crystal  case  theory  remark  result
an N dangling bond (backed by three Ga) with Se in place of the N near the interface of SiO2 on the polar faces of Al0.25Ga0.75N  1.1 Å into the Al0.25Ga0.75N from interface 2, the N face, (000-1), of Al0.25Ga0.75N against SiO2  TASK  one site in one model; a metastable level in HSE06; the defect moves or rebonds away from this site; the same calculation in HSE06 missed its lab check  (+2/+1) charge transition level above the VBM of Al0.25Ga0.75N 0.93 eV; (+1/0) charge transition level above the VBM of Al0.25Ga0.75N 0.36 eV
Ga on Si's site near the interface of Si3N4 on the polar faces of Al0.25Ga0.75N  2.8 Å into the amorphous Si3N4 from interface 2, the N face, (000-1), of Al0.25Ga0.75N against Si3N4, at a site bonded to 4 N  r²SCAN  one site in one model; one charge is only metastable; the glass itself may hold the carrier; not converged with the cell's size; the same calculation in HSE06 missed its lab check  (-2/-3) charge transition level above the VBM of Al0.25Ga0.75N 3.60 eV